Computed values

Task: estimate the ωB97M-V//ωB97X-D3(BJ) result for gaseous Zr(NMe2)3(SMe) (name: tris(dimethylamido)(methanethiolato)zirconium).
Answer: ΔE_relax (cation, neutral geometry → cation geometry) -0.73 eV

Task: estimate the ωB97M-V//ωB97X-D3(BJ) result for gaseous Co(iPr-amd)2 (name: bis(N,N'-diisopropylacetamidinato)cobalt) (remark: not a one-electron transition, so may not be a spectrum's first strong band).
Answer: ΔE_relax (cation, neutral geometry → cation geometry) -0.34 eV

Q: What does ωB97M-V//ωB97X-D3(BJ) give for gaseous BMe2(hfac) (name: (hexafluoroacetylacetonato)dimethylborane)?
A: The ΔE_relax (cation, neutral geometry → cation geometry) is -0.72 eV and the E(anion, optimized) − E(anion, neutral geometry) is -0.46 eV.

Task: estimate the ωB97M-V//ωB97X-D3(BJ) result for gaseous TeMe(NiPr2) (name: (diisopropylamido)(methyl)tellurium) (remark: the ion is at best metastable).
Answer: ΔE_relax (cation, neutral geometry → cation geometry) -0.73 eV

Task: estimate the ωB97M-V//ωB97X-D3(BJ) result for gaseous SiF3(hmds) (name: (bis(trimethylsilyl)amino)trifluorosilane).
Answer: ΔE_relax (cation, neutral geometry → cation geometry) -0.55 eV

Task: estimate the ωB97M-V//ωB97X-D3(BJ) result for gaseous TeMe(OtBu) (name: (tert-butoxo)(methyl)tellurium).
Answer: ΔE_relax (cation, neutral geometry → cation geometry) -0.32 eV

Q: What does ωB97M-V//ωB97X-D3(BJ) give for gaseous MnCp(CO)2(PF3) (name: dicarbonyl(cyclopentadienyl)(trifluorophosphine)manganese)?
A: The ΔE_relax (cation, neutral geometry → cation geometry) is -0.51 eV.

Task: estimate the ωB97M-V//ωB97X-D3(BJ) result for gaseous Sc(NH2)(OiPr)2 (name: amidodiisopropoxoscandium).
Answer: ΔE_relax (cation, neutral geometry → cation geometry) -0.68 eV